Q: What does r2SCAN+rVV10 give for the etch step (*N)2(*NH)SnF + HF(g) + H2O(g) → (*N)2SnF2···*NH2 + H2O(g) (HF adding across the Sn-N back bond (to *NH), with H2O as the proton's relay; Sn in place of the reacting Si atom) on β-Si3N4(0001) with 6.0 NH2 and 6.0 NH per nm² (1.50 nm² cell)?
A: The d(Sn–F) of the new bond in the product is 2.00 Å and the d(N–H) of the new bond in the product is 1.04 Å.